Simulation summary

We ran hybrid DFT (HSE06) on an IrRhCoNi(11-20) slab (R3m, no. 160) (3.9 Å slab) (remark: doubtful: it includes the strain energy of another functional's geometry) and found that its specific surface energy is 2.2 J/m2.
When ordered Ga0.25Al0.75P0.5Sb0.5 (Cm, no. 8) is calculated with PET-OMat-S (machine-learned potential), the compression modulus is 59 GPa.
We ran DFT (PBEsol) on a Mn3Co(1 0 0) slab (I4/mmm, no. 139) (8.7 Å slab) (remark: doubtful) and found that its magnetic moment is 0.3 Bohr magnetons per atom.
When ordered BaMgSi0.5Ge0.5 (Pmc2_1, no. 26) is calculated with DFT (r2SCAN) (remark: doubtful: the gap is so narrow that the bands may be inverted), the hole eff. mass (directional harmonic avg.) is 0.223 m0.
When an ordered Mg0.2Zn0.8Sc(1 0 1) slab (P4/mmm, no. 123) (9.7 Å slab) is calculated with PET-OMat-S (machine-learned potential), the specific surface energy is 1.3 J/m2.
We ran HSE06+D3(BJ) on Mo2Re2S5Se3 (Pm) and found that its E_f is -0.7 eV per atom.
We ran MACE-MPA-0 (machine-learned potential) on a Ba2Sn3O8(1 1 0) slab (C2/m, no. 12) (11.4 Å slab) and found that its specific surface energy is 0.8 J/m2.
We ran DFT (r2SCAN) on Zn substituting for Al in AgAlSe2O8 (C2/m) (1 in 4) and found that its substitution energy E_sub is 5.2 eV.